First-principles data

Compound & Space group & Method & D_calc [g/cc] & E_compound − E_competing phases [meV per atom] & Cohesion energy [eV/atom] & Electronic DOS g(EF) [per eV per atom] \\
\hline
YOs4B4 & P42/n & DFT-PBE & 12.97 & 11 & 7.36 & 0.82 \\